Computed values

Q: What does RPBE give for As$_3$Se$_4$ (space group No. 166) (face: (0 0 1)) (remark: on (0001))?
A: The potential of zero charge in RPBE is -0.39 V and the double layer's capacitance in RPBE is 12.6 μF/cm².

Q: What does RPBE give for Pd (face: (1 1 1)) (remark: on (111))?
A: The potential of zero charge in RPBE is 0.37 V and the double layer's capacitance in RPBE is 12.6 μF/cm².